Within r²SCAN, beta′-ZnAu is found to have a calculated density of 13.95 g/cc, an energy above the lowest-energy combination of other phases of 9 meV per atom, a cohesive energy of 2.64 eV per atom and a D(E_F) of 0.23 per eV per atom.

intermetallic LiMg2Zn in Fm-3m, #225 was studied in r²SCAN, where its calculated density equals 2.82 g/cc, its energy above the lowest-energy combination of other phases equals -21 meV per atom, its cohesive energy equals 1.76 eV per atom and its D(E_F) equals 0.24 per eV per atom.

Sn3NiGe8Te12 in P1, #1 was studied in r2SCAN+rVV10, where its calculated density equals 6.22 g/cc, its energy above the lowest-energy combination of other phases equals 84 meV per atom, its cohesive energy equals 3.30 eV per atom and its D(E_F) equals 0.13 per eV per atom.

Within r²SCAN, PmPd2Au4 in I4/mmm is found to have a calculated density of 14.51 g/cc, an energy above the lowest-energy combination of other phases of -10 meV per atom and a D(E_F) of 0.41 per eV per atom.

ScSm7Cs8Ge8Se32 in P1, #1 was studied in HSEsol, where its calculated density equals 5.10 g/cc and its energy above the lowest-energy combination of other phases equals 6 meV per atom.

cadmium bismuth antimonide (CdBiSb) in P1, #1 was studied in r2SCAN+rVV10, where its calculated density equals 8.46 g/cc, its energy above the lowest-energy combination of other phases equals 116 meV per atom, its cohesive energy equals 2.14 eV per atom and its D(E_F) equals 0.38 per eV per atom.

Na3GdI6 in C2 was studied in r²SCAN, where its calculated density equals 4.14 g/cc, its energy above the lowest-energy combination of other phases equals 4 meV per atom and its cohesive energy equals 3.01 eV per atom.

ZnGeBiAs in R3m, #160 was studied in r2SCAN+rVV10, where its calculated density equals 6.62 g/cc, its energy above the lowest-energy combination of other phases equals 82 meV per atom, its cohesive energy equals 2.87 eV per atom and its D(E_F) equals 0.06 per eV per atom.

titanium copper oxide (Ti3Cu2O) in P4132, #213 was studied in r²SCAN, where its calculated density equals 6.32 g/cc, its energy above the lowest-energy combination of other phases equals 38 meV per atom, its cohesive energy equals 5.14 eV per atom and its D(E_F) equals 0.67 per eV per atom.

In2CdSeS3 in Imm2, #44 was studied in r²SCAN, where its calculated density equals 5.10 g/cc, its energy above the lowest-energy combination of other phases equals 13 meV per atom and its cohesive energy equals 3.25 eV per atom.

Within r²SCAN, cobalt (Co) in Fm-3m, #225 is found to have a calculated density of 9.04 g/cc, an energy above the lowest-energy combination of other phases of 9 meV per atom, a cohesive energy of 4.70 eV per atom and a D(E_F) of 0.61 per eV per atom. Experimentally, it has a density of 8.7 g/cm³ (β, 293 K) and a cohesive energy of 440 kJ/mol (fcc, heat of atomization at 298 K).

orthorhombic bismuth vanadate was studied in r²SCAN, where its calculated density equals 6.74 g/cc, its energy above the lowest-energy combination of other phases equals 8 meV per atom and its cohesive energy equals 5.16 eV per atom. As measured, it has a density of 6.57 g/cm³ (pucherite, calculated from X-ray cell).

O'3-NaNiO2 in C2/m was studied in r2SCAN+U+rVV10, where its calculated density equals 4.86 g/cc and its energy above the lowest-energy combination of other phases equals -27 meV per atom. Measurements on NaNiO2 (C2/m) find a density of 4.72 g/cm³ (monoclinic low-temperature form).

Within r²SCAN, magnesium iridium beryllium boride (Mg2Ir5BeB2) in P4/mbm, #127 is found to have a calculated density of 14.16 g/cc, an energy above the lowest-energy combination of other phases of -41 meV per atom, a cohesive energy of 6.07 eV per atom and a D(E_F) of 0.35 per eV per atom.

nickel gallium selenide (NiGa2Se4) in C2, #5 was studied in r²SCAN, where its calculated density equals 5.12 g/cc and its cohesive energy equals 3.49 eV per atom.

intermetallic V2Ru3Be in P4/mmm, #123 was studied in r²SCAN, where its calculated density equals 9.17 g/cc, its energy above the lowest-energy combination of other phases equals 3 meV per atom, its cohesive energy equals 5.76 eV per atom and its D(E_F) equals 0.63 per eV per atom.

SbTe2 in P21/m, #11 was studied in r2SCAN+D4, where its calculated density equals 5.87 g/cc, its energy above the lowest-energy combination of other phases equals 53 meV per atom and its D(E_F) equals 0.03 per eV per atom.

La2C3N6 in C2/c, #15 was studied in r²SCAN, where its calculated density equals 4.41 g/cc, its energy above the lowest-energy combination of other phases equals 6 meV per atom and its cohesive energy equals 6.32 eV per atom.

Within r2SCAN+rVV10, Co3Pd5 in Cmmm is found to have a calculated density of 10.86 g/cc, an energy above the lowest-energy combination of other phases of 47 meV per atom, a cohesive energy of 4.62 eV per atom and a D(E_F) of 0.65 per eV per atom.

Within r²SCAN, IrW23N48 in C222 is found to have a calculated density of 5.67 g/cc, an energy above the lowest-energy combination of other phases of 233 meV per atom, a cohesive energy of 6.06 eV per atom and a D(E_F) of 0.11 per eV per atom.

Within r2SCAN+rVV10, barium magnesium phosphide (BaMg2P2) in P-3m1, #164 is found to have a calculated density of 3.31 g/cc, an energy above the lowest-energy combination of other phases of -120 meV per atom and a cohesive energy of 3.72 eV per atom.

β-gallium oxide in C2/m, #12 was studied in r2SCAN+rVV10, where its calculated density equals 5.98 g/cc, its energy above the lowest-energy combination of other phases equals -358 meV per atom and its cohesive energy equals 5.07 eV per atom. When Ga2O3 (C2/m) is measured, the density is 5.88 g/cm³ (beta) and the cohesive energy is 4.94 eV per atom (heats of formation).

Within r²SCAN, barium strontium titanium oxide (Ba2SrTi2O7) in I4/mmm, #139 is found to have a calculated density of 5.69 g/cc, an energy above the lowest-energy combination of other phases of 10 meV per atom and a cohesive energy of 6.27 eV per atom.

Fe4Al3Si in R-3m (no spin) was studied in r²SCAN, where its calculated density equals 6.23 g/cc, its cohesive energy equals 4.42 eV per atom and its D(E_F) equals 1.149 per eV per atom.